At the r2SCAN level, GaGeIr₂O₈ (Immm) shows a net magnetic moment of 0.00 μB per atom.

At the r2SCAN level, Nb5N8 (Cmm2) shows a net magnetic moment of 0.00 μB per atom.

According to PBEsol, Al7Zr18N12 (Pmma) has a net magnetic moment of 0.00 μB per atom.

At the r2SCAN level, CrReO6 (Fm-3m) shows a net magnetic moment of 0.00 μB per atom.

At the r2SCAN level, Sc₉Sb₃N₈ (P3m1) shows a net magnetic moment of 0.00 μB per atom.

At the r2SCAN+rVV10 level, Te2S (C2) shows a net magnetic moment of 0.00 μB per atom.

At the HSE06 level, Al₂S₃ (R3̄c) shows a net magnetic moment of 0.00 μB per atom.

According to r2SCAN, La2ZnGeO2 (P63/mmc) has a net magnetic moment of 0.00 μB per atom.

At the r2SCAN level, Ni₂VSn (I4/mmm) shows a net magnetic moment of 0.00 μB per atom.

According to r2SCAN+rVV10, PbLaS (Pmmn) has a net magnetic moment of 0.00 μB per atom.

According to r2SCAN+rVV10, SrCaS₂ (R3̄m) has a net magnetic moment of 0.00 μB per atom.

At the HSE06 level, Bi2ZrO5 (Pnma) shows a net magnetic moment of 0.00 μB per atom.

At the r2SCAN+rVV10 level, Dy6H8O3Cl4 (P3m1) (remark: 4f moments left out) shows a net magnetic moment of 0.00 μB per atom.

At the r2SCAN level, YAuO₂ (R3̄m) shows a net magnetic moment of 0.00 μB per atom.

According to r2SCAN, Zr₇MoB₁₆ (P6/mmm) has a net magnetic moment of 0.00 μB per atom.

According to r2SCAN+U, MnF₂ (Pbca) has a net magnetic moment of 0.00 μB per atom.